Computed values

Si(001)-(2×1) surface terminated with hydrogen except at the reaction site, band of the antisymmetric deformation of GeH3 bonded to Ge (2 modes per cell) at the reacting site after the step Ge2H6(g) → Ge2H5* + H* (at the two atoms of one dimer (bare Si and bare Ge)), cell area 2.4 nm² by r²SCAN+rVV10 (remark: not checked against measurements; the product may have lower forms) => IIR per cell (E ⊥ surface) 16 km/mol
α-cristobalite SiO2(101) with 4.9 single silanols per nm², band of the antisymmetric deformation of CH3 bonded to N (12 modes per cell) at the reacting site after the step Zr-O-H* + Hf(NMe2)4 → Zr-O-Hf(NMe2)3* + HNMe2 (earlier: ZrCl4 binds at O-H and loses Cl as HCl, then H2O replaces the grafted group's Cl with OH, releasing HCl (three times)), 1.6 nm² cell by r²SCAN+rVV10 (remark: not checked against measurements; the product may have lower forms) => IIR per cell (E ⊥ surface) 34 km/mol
amorphous Si3N4 with 4.3 F and 4.3 NH per nm², band of the N-H stretch of NH bonded to two Si (2 modes per cell), cell area 1.2 nm² by r²SCAN+rVV10 (remark: not checked against measurements; one small patch, and a learned potential made the glass) => IIR per cell (E ⊥ surface) 34 km/mol
(10-10) surface of AlN with one OH group bonded to each outermost aluminum and one hydrogen atom to each outermost nitrogen, band of the bend of NH bonded to three Al (mixed with the Mo-O stretch of O bonded to Mo; the highest in wavenumber of 3 such; one mode per cell) at the reacting site after the step O-H* + MoO2Cl2 → O-MoO2Cl* + HCl, cell area 0.9 nm² by rev-vdW-DF2 (remark: not checked against measurements; the product may have lower forms) => IIR per cell (E ⊥ surface) 0.1 km/mol
bare Mo(110), band of the umbrella of CH3 bonded to three Mo (one mode per cell) at the reacting site after the step Pt(MeCp)Me3 → Pt(MeCp)Me2* + Me*, 1.1 nm² cell by rev-vdW-DF2 (remark: not checked against measurements; other bonds also changed, which the equation doesn't show; the product may have lower forms) => IIR per cell (E ⊥ surface) 5.3 km/mol
bare (111) surface of bixbyite In2O3, band of the antisymmetric In-O stretch of O bonded to Hf and three In (mixed with the In-O stretch of O bonded to Hf and two In; one mode per cell) at the reacting site after the step HfCl4 → HfCl3* + Cl*, cell area 1.8 nm² by rev-vdW-DF2 (remark: not checked against measurements; the product may have lower forms; less sure, as it couples to atoms that were held) => IIR per cell (E ⊥ surface) 6.7 km/mol
pristine m-HfO2(-111) surface, band of the rock of CH3 bonded to Si (mixed with the antisymmetric Si-C stretch of CH3 bonded to Si; the 2nd highest in wavenumber of 3 such; 2 modes per cell) at the reacting site after the step SiMe3Cl → SiMe3* + Cl*, cell area 1.3 nm² by r²SCAN+rVV10 (remark: not checked against measurements; the product may have lower forms) => IIR per cell (E ⊥ surface) 0.8 km/mol
amorphous InGaZnO4 with 6.9 OH/nm², band of the bend of OH bonded to Ga (one mode per cell) at the reacting site before the step O-H* + SiH3(NiPr2) → O-SiH3* + HNiPr2, cell area 1.2 nm² by rev-vdW-DF2 (remark: not checked against measurements; one small patch, and a learned potential made the glass) => IIR per cell (E ⊥ surface) 13 km/mol
bare (0001)-oriented Ru, band of the Ru-Ti stretch of Ti bonded to three Cl and Ru (mixed with the Ti-Cl stretch of Cl bonded to two Ru and Ti; one mode per cell) at the reacting site after the step TiCl4 → TiCl3* + Cl*, cell area 1.0 nm² by rev-vdW-DF2 (remark: not checked against measurements; the product may have lower forms) => IIR per cell (E ⊥ surface) 0.9 km/mol
Si0.5Ge0.5(100) decorated with OH on each dimer's Si atom and H on its Ge atom, zigzag along the row, band of the antisymmetric Si-O stretch of O bonded to two Si (one mode per cell) at the reacting site after the step O-H* + SiMe3(NMe2) → O-SiMe3* + HNMe2, cell area 1.2 nm² by PBEsol (remark: not checked against measurements; one random arrangement of the alloy; the product may have lower forms; rough, from few k-points) => total in-plane IR intensity per cell (both components added) 410 km/mol
bare Ir(111), band of the symmetric Co-C stretch of CH bonded to two C and Co (one mode per cell) at the reacting site after the step CoCp(CO)2 → Co(C5H5)(CO)* + CO*, 1.0 nm² cell by r²SCAN+rVV10 (remark: not checked against measurements; the product may have lower forms) => IIR per cell (E ⊥ surface) 1.1 km/mol
fluorinated α-Al2O3(1-102), with 8.2 terminal F and 8.2 bridging F per nm², band of the Al-F stretch of F bonded to Al (the higher in wavenumber of 2 such; one mode per cell), cell area 1.2 nm² by PBEsol (remark: not checked against measurements; rough, from few k-points) => total in-plane IR intensity per cell (both components added) 4.6 km/mol